Formula  Symmetry  Case  Method  Remark  Result
WTa2ZrC4  R3m  (11-20) facet, 7.9 Å thick  DFT-PBEsol  -  density of states within about 0.2 eV of the Fermi level 0.465 states/eV per atom
Zn8Ag2Ir  Immm  (010) facet, 10.1 Å thick  DFT-HSE06  doubtful  density of states within about 0.2 eV of the Fermi level 0.259 states/eV per atom
IrV2Ti  F-43m  (110) facet, 8.5 Å thick  r2SCAN+D3(BJ)-ATM+SOC  -  density of states within about 0.2 eV of the Fermi level 1.094 states/eV per atom
L12 AgPt3  Pm-3m  (311) facet, 7.1 Å thick  DFT-HSE06  doubtful  density of states within about 0.2 eV of the Fermi level 0.714 states/eV per atom
ScHfN2  R-3m  -  HSE12s  -  density of states within about 0.2 eV of the Fermi level 0.193 states/eV per atom; mean Fermi velocity 9.909 10⁵ m/s
CsCl-type ZnSc  -  (110) facet, 11.7 Å thick  r2SCAN+D3(BJ)-ATM  -  density of states within about 0.2 eV of the Fermi level 0.889 states/eV per atom
BiSnIn  -  (100) thin film, ~9 Å thick, outermost In replaced by Tl  DFT-HSE06  -  density of states within about 0.2 eV of the Fermi level 0.474 states/eV per atom
PdTiSi  P-62m  -  DFT-r2SCAN  -  density of states within about 0.2 eV of the Fermi level 0.518 states/eV per atom
InZnZr4C2  P-6m2  -  BEEF-vdW  -  density of states within about 0.2 eV of the Fermi level 0.686 states/eV per atom
TaZr2Ge6  C222  (001) facet, 20.8 Å thick  HISS  -  density of states within about 0.2 eV of the Fermi level 0.277 states/eV per atom
YPt3As  I4mm  -  r2SCAN+SOC  -  density of states within about 0.2 eV of the Fermi level 0.394 states/eV per atom
Ni4PdCo  P3m1  (11-20) facet, 3.8 Å thick  AM05  -  density of states within about 0.2 eV of the Fermi level 1.685 states/eV per atom; spin polarisation near the Fermi level -79.79 %; largest spin moment on one atom 1.981 μB